| crystal | symmetry | system | functional | remark | result |
|---|---|---|---|---|---|
| reaction Ru(Me-amd)2(CO)2* → Ru(Me-amd)(CO)2* + Me-amd* on Ru(10-15) precovered with 23.6 B per nm² | - | 1.69 nm² cell, Me-amd: N,N'-dimethylacetamidinate | harmonic transition-state theory on rev-vdW-DF2 | this method missed its lab check on clean surfaces' barriers; the search may have missed a lower arrangement of the layer; the barrier may be too low, as DFT didn't follow the whole path | log10(k1/s⁻¹), forward step, T = 200 °C -1.0; log10(k1/s⁻¹), forward step, T = 300 °C 1.4; log10(k1/s⁻¹), forward step, T = 400 °C 3.2; log10 of the reverse rate constant in s⁻¹ at 300 °C, per site at unit coverages -33.3; base-10 logarithm of the reactive sticking coefficient at 300 °C 0.0 |
| B3 AlAs | - | carbon-hydrogen pair (C_As–H_i), charge 0, atom: As with 4 Al at 2.40 to 2.48 Å, 3.5 Å from the defect | r2SCAN | - | net Bader charge on As in the ground state -1.99 e; change in As Bader charge relative to the perfect crystal 0.00 e |
| hydroxylated α-Al2O3(0001), with 15.3 bridging OH per nm² | - | reaction O-H* + O-W(NtBu)2(NMe2)* → (O)2W(NtBu)2* + HNMe2 (later ligand exchange; following O-H* + W(NtBu)2(NMe2)2 → O-W(NtBu)2(NMe2)* + HNMe2; the grafted W is bonded to one O and two OH of the surface), 1.37 nm² cell | RPBE//r2SCAN+rVV10 | not checked against measurements; other bonds change too | ΔE_rxn (to separated products) 0.27 eV; ΔE_des (gaseous product) 0.23 eV |
| diffusion of the pair of substitutional S and a vacancy on Ti sites in bulk C54 TiSi2 | - | - | r2SCAN | not checked against measurements; the defect's lowest form includes an antisite, and might come apart; a path might leave an antisite behind | migration energy barrier 2.73 eV |
| hexagonal La2O3 | P-3m1 | Ti on La's site, charge 0, spin 1/2, about Cs symmetry, nucleus: La with 7 O at 2.34 to 2.77 Å, 3.44 Å from the atom with the most spin | PBEsol on HSE06 geometries | hardly checked against measurements for such a metal; the isotropic part lacks core polarization | isotropic hyperfine constant a_iso of ¹³⁹La 37.2 MHz; anisotropic ¹³⁹La hyperfine coupling constant b (A∥ = a + 2b) -0.45 MHz |
| Si-N bond scission by aqueous HF in Si(OH)3-NHSiH3 (a model cluster for Si3N4) | - | 6 additional explicit H₂O, etchant at 1 mol L⁻¹, associative reaction path | ωB97M-V/C-PCM//B3LYP-D4 | this method missed its lab check; the change with temperature is unreliable; ωB97M-V's Si-N barriers are far below those from measured etch rates | log10 of the Eyring rate constant per bond (s⁻¹) at 80 °C and 1 M etchant 3.6 |
| hydroxylated rutile SnO2 (110) surface with terminal and bridging OH densities of 4.7 and 4.7 nm⁻² respectively | - | reaction O-H* + SnBr4 → O-SnBr3* + HBr (first ligand exchange), surface supercell of 1.29 nm² | ωB97M-V//r2SCAN+rVV10 | not checked against measurements; sensitive to the slab's thickness | binding energy before reaction (negative if bound) -0.66 eV; reaction energy with both reactants and products at infinite separation 0.10 eV; ΔE_rxn from the separated reactants to the adsorbed products, prior to desorption -0.18 eV; energy required to desorb the gaseous product 0.28 eV |
| F-covered AlN(0001) (3 F per 4 topmost Al) | - | surface Al atom (bonded to 3 N and F; 1.8 Å below the adsorbate-free surface's top heavy atom) beside intact adsorbed acetic acid, θ = 1.00 nm⁻² | PBEsol ΔSCF on r2SCAN+rVV10 geometries | its lab check passed, but had no case like this; the slab has an unscreened polarization field; the slab's own field lowers the top's lines by roughly 0.55 eV against the substrate's; a bond of the surface opens | Al 2p3/2 core-level shift with respect to the substrate line 0.84 eV |
| β-Si3N4(0001) with 6.0 NH2 and 6.0 NH per nm² | - | band of the antisymmetric N-H stretch of NH2 bonded to Hf (the higher in wavenumber of 2 such; one mode per cell) at the reacting site after the step N-H* + N-Hf(NH2)3* → (N)2Hf(NH2)2* + NH3 (earlier: HfCl4 binds at N-H and loses Cl as HCl, then NH3 replaces the grafted group's Cl with NH2, releasing HCl (three times)), 1.5 nm² cell | rev-vdW-DF2 | such values missed their lab check in r2SCAN+rVV10; the product may have lower forms | harmonic frequency 3490 cm-1 |
| B-Ta2O5 | - | substitutional bromine on the oxygen site (BrO), 4e Wyckoff site, 2 Ta neighbours, mean distance 1.91 Å | r2SCAN | - | QTAIM charge of the Br atom with the defect in the +7 charge state 2.00 e |
| pristine Si-O bond near the interface of a monoclinic HfO2(001) layer on amorphous SiO2 | - | 0.6 Å into the amorphous SiO2 from interface 1, total charge 0, reaction: Si-O + a free H atom → Si• + H-O | r2SCAN+rVV10 | one path at one site in one model; the bonds that change differ from those named; not checked against measurements | forward reaction barrier 0.47 eV; activation energy for the reverse reaction, Ea,r 0.44 eV; energy of reaction (final minus initial state) 0.03 eV |
| S-doped BP (F-43m, 6.25% of P sites substituted, 2.7×10²¹ cm⁻³) | - | periodic neutral impurities, r2SCAN lattice of the undoped host, spin-orbit coupling neglected | TASK on r2SCAN geometries | not checked against measurements | ΔE_VBM (doped minus undoped, host cores aligned) -0.174 eV; VBM spectral weight 98 %; S contribution to the valence band maximum 2.5 %; conduction-band shift ΔEc relative to the undoped crystal, aligned at the host cores -0.161 eV; Bloch spectral weight of the CB edge 98 %; S contribution to the conduction band minimum 6.3 % |
| an N dangling bond (backed by two Si and one Al) with added F near the interface of Si3N4 on the polar faces of Al0.25Ga0.75N | - | 1.1 Å into the amorphous Si3N4 from interface 1, the metal face, (0001), of Al0.25Ga0.75N against Si3N4 | HISS | one site in one model; a lower structure may be missing; the passivant doesn't stay bonded at the defect; the defect moves or rebonds away from this site; a nearby site is lower; a lower state of another sort isn't counted; the same calculation in HSE06 missed its lab check | thermodynamic charge-state transition energy (0/-1) from the valence band top of Al0.25Ga0.75N 1.46 eV |
| HF-modified H-Si(110) (originally one H on each top Si, 1.6 HF/nm² added) | - | recoil ejection of SiHF2 from the surface, 4.869 eV center-of-mass recoil of SiHF2 along the outward normal, with its Si atom 0.91 Å below the highest atom and 1 Si-Si bond to the substrate, cell area 1.25 nm², T = 0 K, one trajectory | r2SCAN molecular dynamics | - | max. SiHF2 restoring force 2.14 eV/Å; outward z-displacement of SiHF2 at the point of maximum force 0.790 Å; off-normal angle of the SiHF2 trajectory as it gets clear of the surface 14 °; lateral KE of the ejected SiHF2 as it comes clear 0.01 eV; kinetic energy of the SiHF2 group about its centre of mass as it comes free 0.05 eV; kinetic energy of the substrate when the SiHF2 group clears the surface 0.64 eV |
| a-In–Ga–Zn–O with cation ratio In:Ga:Zn = 3:1:2 | - | O atom (bonded to 5 In; to 4 In without the defect; 2.82 Å from the defect) at an O vacancy (charge 0; the missing O was bonded to 4 In; nearest metals In at 2.0 Å, In at 2.1 Å, In at 2.2 Å, In at 2.6 Å and Ga at 3.5 Å) | HSE06 on r2SCAN geometries | such values missed their lab check; a learned potential made the glass; includes a lasting rearrangement of the glass | nuclear quadrupole coupling constant C_Q of ¹⁷O 1.59 MHz |
| amorphous GaZnO_x (Ga/Zn = 5/1) | - | Ga atom (with a share of the trapped electrons; neighbours O at 1.89, 1.90 and 1.93 Å; nearest metal Ga at 2.63 Å; 1.65 Å from the defect) at an O vacancy (charge 0; the missing O was bonded to 3 Ga; nearest metals Ga at 1.6 Å, Ga at 1.7 Å, Ga at 2.3 Å, Ga at 3.2 Å and Ga at 3.3 Å) | r2SCAN | a learned potential made the glass; includes a lasting rearrangement of the glass | number of s electrons gained within the atom's sphere on introducing the defect 0.09 |
| bare tetragonal SrTiO3(001), SrO-ended | - | recoil ejection of O from the surface, kick along the outward normal to the O atom, which has 1 O-Ti and 4 O-Sr bonds to the surface and is outermost, 1.21 nm² cell at 0 K, one trajectory after a recoil of 10.05 eV | r2SCAN molecular dynamics | the fragment may still share charge with the slab where its flight was stopped | peak magnitude of the restoring force acting on the O recoil 3.14 eV/Å; height gained by the oxygen atom at the force maximum 1.25 Å; emission angle with respect to the normal at the moment the oxygen escapes the surface 0 °; lateral kinetic energy of the O atom as it clears the surface 0.00 eV; slab kinetic energy as the O atom clears the surface 0.77 eV; greatest atomic displacement in the substrate at the instant the recoiling O escapes 0.38 Å |
| 4H-SiC | P63mc | Sc on Si's site next to interstitial C, in its lowest form at each charge | HSE06 | not checked against measurements | charge-state transition level (0/+1) referenced to the VBM 1.60 eV; pressure dependence of the (+1/0) level above EV, d(ET − EV)/dP 1 meV/GPa; d(EC − ET)/dp, +1/0 level 1 meV/GPa |
| amorphous Al2O3 on amorphous SiO2 | - | Al atom (bonded to 4 O at 1.75 to 1.91 Å; 3.1 Å from the defect's centre; 1.8 Å into the amorphous Al2O3 from the interface) at an O vacancy with added 2 H (charge +4; 2.0 Å into the amorphous Al2O3 from the interface) in a stack | HSE06 | one small model of the interface; includes a wider rearrangement of the stack; an unsure alignment; atoms move off their sites; the passivant doesn't stay bonded at the defect | IAO-derived net atomic charge q(Al) in the ground state 1.38 e |
| Mo((CH3)3CN)2(N(CH3)2)2* → Mo((CH3)3CN)2(N(CH3)2)* + N(CH3)2* on Mo(321) at an B precoverage of 16.2 nm⁻² | - | A = 1.67 nm² | harmonic transition-state theory on rev-vdW-DF2 | this method missed its lab check on clean surfaces' barriers; an adsorbed state may be short-lived; may be too fast, as any rise to the separated fragments isn't counted | log10(k1/s⁻¹), forward step, T = 200 °C 11.2; log10(k1/s⁻¹), forward step, T = 300 °C 11.6; log10(k1/s⁻¹), forward step, T = 400 °C 11.8 |
| fluorinated bixbyite In2O3(111), with 10.1 F per nm² | - | recoil ejection of InF from the surface, In at z_top − 1.32 Å (z_top = highest atom), InF kicked as one unit along the outward normal with its shared ligands, bonded to the surface via 2 In-O, 3 In-F and 1 F-In, A = 1.78 nm², T = 0 K | r2SCAN+rVV10 on r2SCAN geometries | not checked against measurements | frozen-fragment dissociation energy for loss of neutral InF 10.02 eV |
| OsSi | Pm-3m | free-standing (111) nanofilm (thickness 1.1 nm), 13 atomic planes thick, silicon outermost on each side | r2SCAN | not checked against measurements | energy ΔE above the bulk crystal at T = 0 K with diamond-phase Si as the reservoir for atoms in excess of stoichiometry 0.214 eV/atom; excess energy per unit nominal surface area at 0 K with diamond-structure silicon as the reference for surplus atoms 1.49 J/m^2 |
| a-In–Ga–Zn–O with cation ratio In:Ga:Zn = 5:1:6 | - | O atom (bonded to 1 In and 3 Zn; 3.03 Å from the defect) at interstitial H (charge -1; as a hydroxyl; nearest metals Zn at 2.3 Å, Zn at 2.6 Å, In at 2.7 Å, In at 2.9 Å and In at 2.9 Å) | r2SCAN | such values missed their lab check; a learned potential made the glass; it may ionize in a larger cell; metals trap two of the electrons, and in HSE06 such forms are almost never as stable as charge +1; includes a lasting rearrangement of the glass | nuclear quadrupole coupling constant C_Q of ¹⁷O -2.42 MHz; EFG asymmetry parameter η 0.34 |
| CH3N(CH)CH2CH2N(CH3)CH3/Ni2Al3(10-11) (Al-terminated) | - | - | r2SCAN+rVV10//rev-vdW-DF2 | the same calculation in rev-vdW-DF2 missed its lab check | formation energy E_f with respect to gaseous CH4, NH3 and H2 5.26 eV |
| TaI2(ads) → TaI(ads) + I(ads) on Al3Ta(110) (Al termination, C precoverage 9.3 nm⁻²) | - | A = 1.4 nm² | r2SCAN+rVV10//rev-vdW-DF2 | this method puts whole depositions too far uphill; the surface itself rearranges; the layer rearranges into a lower form than its reference; a pose with a barely broken bond is lower; an adsorbed state may be short-lived; the layer has a lower arrangement that the search missed; the search may have missed a lower arrangement of the layer; may include a further rebuilding of the surface | surface reaction energy ΔE, each adsorbate in its own cell -0.47 eV |
| gas-phase dissociative electron attachment e⁻ + Cu(nacnac)(NCMe) → Cu(NCMe)⁻ (as loosely held pieces) + nacnac | - | NCMe: acetonitrile, nacnac: N,N'-dimethyl-2,4-pentanediiminato | B2GP-PLYP-D3(BJ)//ωB97X-D3(BJ) | not checked against measurements; spin-contaminated | thermochemical onset at 0 K 3.37 eV |
| amorphous InGaO_x (In/Ga = 1/2) | - | In atom (bonded to 4 O; to 5 O without the defect; 2.61 Å from the defect) at an O vacancy (charge +2; the missing O was bonded to 2 In and 1 Ga; nearest metals In at 1.6 Å, Ga at 2.6 Å, In at 2.6 Å, Ga at 3.1 Å and Ga at 3.6 Å) | HSE06 on r2SCAN geometries | such values missed their lab check, which had only other elements; a learned potential made the glass; includes a lasting rearrangement of the glass | ¹¹⁵In quadrupolar coupling constant C_Q -292 MHz |
| a-In–Ga–Zn–O with cation ratio In:Ga:Zn = 1:3:6 | - | O atom (bonded to 1 Ga and 3 Zn; 3.73 Å from the defect) at an O vacancy (charge +2; the missing O was bonded to 1 Ga and 3 Zn; nearest metals Zn at 2.2 Å, Ga at 2.3 Å, Zn at 2.5 Å, Zn at 2.6 Å and Ga at 3.1 Å) | r2SCAN | such values missed their lab check; a learned potential made the glass; includes a lasting rearrangement of the glass | nuclear quadrupole coupling constant C_Q of ¹⁷O 2.35 MHz; EFG asymmetry parameter η 0.86 |
| interstitial oxygen near the interface between amorphous HfO2 and the underlying amorphous In2O3 | - | 1.1 Å into the amorphous In2O3 from interface 2, bonded to 2 In + 1 O at charge +2, bonded to 1 Hf + 3 In at charge -2, Fermi level at the VBM of amorphous In2O3, against O2 molecules | r2SCAN | one site in one model; its depth differs with its charge; not checked against measurements | E_form(q = +1) 0.61 eV |
| amorphous MgSiO3 network | - | reaction Si-O + H2 → Si-H + H-O of one molecule with one Si-O bond, product state of a bond of 1.63 Å taken as typical, attacked Si having 4 O neighbours, leaving O having 1 Si and 2 Mg neighbours at 117° and 125° from the bond | r2SCAN+rVV10 | a learned potential made the glass; other bonds change too | Si–O distance for the scissile bond (attacked to departing atom) 2.62 Å; Si···H separation of the attacked centre and the guest molecule's attacking atom 1.52 Å; distance between the attacking H of the molecule and the transferred H 2.89 Å; O···H distance (leaving atom to transferred atom) 0.97 Å |
| PtAl2 | Fm-3m | Br migration by the interstitial mechanism, at rest Br takes a site of Pt and pushes that atom out, under 1 bar each of HBr and H2, as if the solution stayed dilute and no compound formed | RPBE + harmonic transition-state theory on rescaled r2SCAN geometries and vibrations | not checked against measurements; the lowest interstitial has a host atom off its site, which may take a high barrier to reach; in the undisturbed crystal it would dissolve less, bind to vacancies much more strongly and perhaps move faster; one saddle of the network is mostly a move of host atoms, with an assumed prefactor; reaching this path from the most stable site may cost more | base-10 logarithm of the permeability in atoms per meter per second at 100 °C -39.2; base-10 logarithm of the permeability in atoms per meter per second at 400 °C -13.7; base-10 logarithm of the permeability in atoms per meter per second at 800 °C -1.8 |
| P substituting for Si at the coincidence interface of tetragonal MoSi2(110) with TiN(001) | - | interfacial solute density of one atom per 1.06 nm², 6:12 surface cells in coincidence at 1.7°, TiN side strained by 2.7% and -3.8% | r2SCAN | not checked against measurements; an idealized interface, with no sites tried inside the TiN | solute binding energy at the most stable site relative to a substitutional site in bulk MoSi2, negative if bound -0.66 eV |